Computed values

Within transition-state theory on optB88-vdW//r²SCAN+rVV10, H2 adsorbed on amorphous Ta2O5 with 4.7 OH per nm², carrying the product of O-H* + Ru(dmbd)(CO)3 → O-Ru(CO)3(dmbd·H)* (cell footprint 1.27 nm², gas pressure set to 10 Pa) (remark: not checked against measurements; one patch of a glass that a learned potential made; the precursor's own reaction is doubtful; the slab has a lower form) is found to have a log10(θ) at adsorption-desorption equilibrium for the intact molecule, 250 °C, reactions ignored of -6.8. Mo(NH<sub>3</sub>)(CO)* → Mo(NH<sub>2</sub>)(CO)* + H* on the Mo/N-terminated β-Mo<sub>2</sub>N(001) surface was studied in optB88-vdW//rev-vdW-DF2 (remark: this method puts whole depositions too far uphill), where its reaction energy with each species adsorbed separately equals -0.75 eV. Interstitial C next to interstitial H in 4H-SiC [P63mc] (4H polytype, charge 0, Cs symmetry, local vibrational mode: the 2nd highest of 7, a bend or wag of H across its bond to C) was studied in PBEsol at r²SCAN's lattice, where its harmonic vibrational frequency equals 1424 1/cm. a slab model of the monoclinic Hf<sub>0.5</sub>Zr<sub>0.5</sub>O<sub>2</sub> (-101) surface (P21/c, free-standing, 8 cation layers) (alternate-plane Hf/Zr ordering, ε<sub>biaxial</sub> = -3%, bare surfaces) was studied in r²SCAN+rVV10 (remark: not checked against measurements), where its γ<sub>surf</sub> (mean of both faces, relative to the equally strained crystal) equals 1.70 J m⁻², its energy relative to the unstrained bulk monoclinic (P21/c) phase equals 505.3 meV per cation, its energy of the corresponding bulk at the same strain with respect to unstrained monoclinic (P21/c) bulk equals 68.0 meV per cation and its vacuum-level difference ΔE<sub>vac</sub> between the two sides (absolute value) equals 0.00 eV. Within r²SCAN ΔSCF on r²SCAN+rVV10 geometries, a C atom (bonded to 3 F and C) of intact adsorbed CF3COOH on adsorbate-free Ru (0001) facet (surface coverage 0.99 nm⁻²) (remark: not checked against measurements) is found to have a work-function-corrected C 1s BE shift (adsorbate-free surface Φ added) relative to C bonded to 3 F and C in gas-phase CF<sub>3</sub>COOH of -3.02 eV, an initial-state contribution to the C 1s core-level shift relative to C bonded to 3 F and C in gas-phase CF<sub>3</sub>COOH (work function of the adsorbate-free surface added) of -0.54 eV and a final-state contribution to the C 1s core-level shift relative to C bonded to 3 F and C in gas-phase CF<sub>3</sub>COOH after adding the work function of the adsorbate-free surface of -2.48 eV. Within PBE0-D3(BJ), gaseous Ta(NEt)(NH2)3 is found to have a μ of 1.37 D, an orbital energy of the HOMO of -6.62 eV, a calculated HOMO-LUMO separation of 6.19 eV, a zero-point energy (ZPE) of 382.7 kJ mol⁻¹, a S°_298 of 455 J/(mol K) and a harmonic vibrational frequency of the most intense IR band of 653 1/cm. Tetrakis(dimethylamido)hafnium adsorbed on a full inhibitor layer of acetic acid (bound by AcOH + NH2* → C2H3O2* + NH3; 4.3 per nm²) on amorphous Si<sub>3</sub>N<sub>4</sub> with surface densities of 4.3 NH<sub>2</sub> and 4.3 NH per nm² (simulation cell cross-section 1.16 nm²) was studied in r²SCAN+rVV10 (remark: not checked against measurements; one patch of a glass that a learned potential made; the slab has a lower form), where its molecular E<sub>ads</sub>, negative for exothermic adsorption equals -0.87 eV. Within optB88-vdW//rev-vdW-DF2, scission of surface-bound CH<sub>3</sub>C(C)CH into surface-bound CH<sub>3</sub>CC and CH on the Al/Sc termination of Al<sub>3</sub>Sc(111) (remark: not checked against measurements) is found to have a reaction energy with each species adsorbed separately of 0.57 eV. Within r²SCAN+rVV10 on rescaled rev-vdW-DF2 geometries, a single Ge dopant replacing a host atom 5.2 Å under the Rh(110) surface (remark: the same calculation in rev-vdW-DF2 missed its lab check on pure metals) is found to have a formation energy of substitutional Ge on the Rh site (referenced to the elemental solids) of -0.88 eV. The reaction C5H13O2Si* → C3H7* + C2H6O2Si* at a full inhibitor layer of trimethoxy(propyl)silane (bound by Si(nPr)(OMe)3 → SiC5H13O2* + CH3O*; 1.3 per nm²) on bare C54-TiSi2(001) (1.57 nm² cell) was studied in transition-state theory on rev-vdW-DF2//r²SCAN+rVV10 (remark: r2SCAN+rVV10 missed its lab check on layers' densities and losses; other bonds change too; the products may lie far above their lowest places; the slab has a lower form), where its log k<sub>b</sub> (base 10, backward reaction, s⁻¹) at 250 °C equals 5.8. Within GGA-PBEsol, Lu3NiGa5 [P-62m] (r2SCAN structure) is found to have an average carrier speed at the Fermi level of 5.19 ×10⁵ m/s. Within LAK, Na [Im-3m] (r2SCAN structure) is found to have a Sharvin conductance per unit area through the (001) plane of 0.525 ×10¹⁵ S/m², a Sharvin conductance per unit area through the (110) plane of 0.525 ×10¹⁵ S/m² and a Sharvin conductance per unit area through the (111) plane of 0.526 ×10¹⁵ S/m². Within PBE0-D3(BJ)/SMD//B3LYP-D4, NH<sub>3</sub> attack on cluster-modeled low-k organosilicate (Si(CH<sub>3</sub>)<sub>3</sub>-OSiH<sub>3</sub>) in water with Si-O bond rupture (1 M etchant, 3 more waters treated explicitly, associative channel) (remark: this method missed its lab check; in ωB97M-V/SMD it lies below a neighboring minimum, so is no barrier from that side) is found to have a Gibbs free energy of the first transition state (Si-N bond formation) relative to the separated reactants at 25 °C of 76.6 kJ mol⁻¹. Within optB88-vdW//rev-vdW-DF2, the reaction cyclo[C(CH2CH3)CH2CH2CH2CH]* → cyclo[C(CH2CH3)CH2CH2CHCH]* + H* on Ir(211) (remark: not checked against measurements) is found to have a reaction energy with each species adsorbed separately of -0.61 eV. The reaction [C5H15N2Si]* + Ru(tmm)(CO)3 → [C5H15N2Si]Ru(tmm)(CO)2* + CO (Ru(tmm)(CO)3 = tricarbonyl(trimethylenemethane)ruthenium) at a full inhibitor layer of tris(dimethylamino)(methyl)silane (bound by SiMe(NMe2)3 + H* → SiC5H15N2* + C2H7N; 0.7 per nm²) on methylated amorphous SiO2 (a model of SiOCH), with 2.8 Si-CH3 and 1.4 OH per nm² (1.45 nm² cell, gas at 10 Pa) was studied in transition-state theory on ωB97M-V//r²SCAN+rVV10 (remark: not checked against measurements; an unconfirmed saddle; one patch of a glass that a learned potential made; the slab may have a lower form; with estimated vibrations), where its decadic logarithm of the rate coefficient in s⁻¹ for reaction out of the adsorbed state at 250 °C equals -5.3. a shorted capacitor of wurtzite Al0.67Sc0.33N (0001) between Pt(111) electrodes (8 cation planes thick, ordered alloy with zigzag chains of the rarer cation, at +2% biaxial strain, fcc Pt strained to fit the film, abrupt single-domain model) was studied in r²SCAN+rVV10 (remark: this method missed its lab check; includes any change in the interface's bonding), where its Φ<sub>n</sub>(P away from electrode) − Φ<sub>n</sub>(P toward electrode) equals -0.10 eV, its n-type Schottky barrier shift for P away from the electrode relative to P toward it, rescaled to a thick ferroelectric layer equals -0.10 eV and its effective interfacial screening length equals -0.005 Å. Within B2GP-PLYP-D3(BJ)//ωB97X-D3(BJ), gaseous OsBr3 (name: osmium tribromide) (remark: not checked against measurements) is found to have a VIE of 8.75 eV, an AIE of 8.21 eV, an electron affinity (vertical) of 2.60 eV, an adiabatic electron affinity (EA_a) of 2.98 eV and an anion VDE of 3.64 eV. Sn<sub>As</sub> in alpha-As<sub>2</sub>Te<sub>3</sub> [C2/m] (4i Wyckoff site, 6 Te neighbours, mean distance 2.87 Å, chemical potentials set to the elemental phases) was studied in rev-vdW-DF2 with HSE06 band edges (remark: not checked against measurements), where its formation energy for E<sub>F</sub> in the middle of the band gap equals -0.16 eV and its equilibrium charge state for a mid-gap Fermi level equals 1 e. the reaction of the OH⁻ anion with Al(OH)<sub>2</sub>(H<sub>2</sub>O)–SbH<sub>2</sub> (model compound for AlSb) that cleaves the Al–Sb linkage in water (hydrolysis in 1 M etchant with 3 extra explicit solvent waters) was studied in LC-ωPBE-D3(BJ)/SMD//B3LYP-D4 (remark: this method missed its lab check; the change with temperature is unreliable; the metal has fewer neighbors than in many solids, so may react far more easily than its film; the metal may hold too few waters; ωB97M-V's barriers on metals are below measured ones), where its log10 of the reaction rate per bond in 1/s from the Eyring equation at 80 °C with 1 M etchant equals 11.3. Within PBEsol ΔSCF on r²SCAN geometries, Li<sub>Zn</sub>-W<sub>In</sub> in InGaZnO<sub>4</sub> [P2/m] (Ga and Zn ordered in rows, charge +2, on the In site with 6 O at 2.15 to 2.21 Å, atom: Li with 5 O at 1.95 to 2.22 Å, part of the defect) (remark: such values missed their lab check, which had only other elements) is found to have a Li 1s core-level binding energy shift relative to substitutional Li on the Zn site in charge state -1 of 0.91 eV. An Al atom (bonded to 5 O at 1.81 to 1.96 Å; 6.6 Å into the amorphous Al2O3 from the interface) in a stack of Al<sub>2</sub>O<sub>3</sub> on gallium-terminated (001) GaAs was studied in r²SCAN ΔSCF on HSE06 geometries (remark: atoms' shifts narrowly missed their lab check; one small model of the interface; the frozen core made Al's shifts 12% off in test molecules), where its E<sub>B</sub> − ⟨E<sub>B</sub>⟩ for Al 2p (average taken inside the amorphous Al<sub>2</sub>O<sub>3</sub>) equals 0.39 eV. An In atom (with a share of the trapped electrons; neighbours O at 2.09, 2.23 and 2.27 Å; nearest metal In at 2.90 Å; 3.72 Å from the defect) at interstitial H (charge -1; as a hydroxyl; nearest metals Zn at 2.3 Å, Ga at 2.4 Å, Zn at 2.7 Å, In at 2.8 Å and Ga at 2.8 Å) in a-In–Ga–Zn–O with cation ratio In:Ga:Zn = 3:1:2 was studied in r²SCAN (remark: such values missed their lab check, which had only other elements; a learned potential made the glass; it may ionize in a larger cell; metals trap two of the electrons, and in HSE06 such forms are almost never as stable as charge +1; includes a lasting rearrangement of the glass), where its indium-115 quadrupolar coupling C_Q equals -284 MHz and its asymmetry η<sub>Q</sub> of the quadrupole coupling tensor equals 0.40. an isolated pair of neutral He and Ca atoms (lowest electronic state found, spin-unrestricted) was studied in scalar-relativistic r²SCAN, where its total spin squared ⟨S²⟩ at an interatomic distance of 3.25 Å equals 0.00, its total spin squared ⟨S²⟩ at an interatomic distance of 3.5 Å equals 0.00 and its total spin squared ⟨S²⟩ at an interatomic distance of 3.75 Å equals 0.00. O<sub>N</sub>-H<sub>i</sub> in wurtzite AlN [P6<sub>3</sub>mc] (charge +1, spin 1/2, about Cs symmetry, nucleus: Al with 4 N at 1.88 to 1.90 Å, 3.96 Å from the atom with the most spin, mean of 2 alike) was studied in DD-PBE0 on HSE06 geometries (remark: this charge is never the stable one), where its Voronoi atomic spin population ρ equals 0.013 electrons.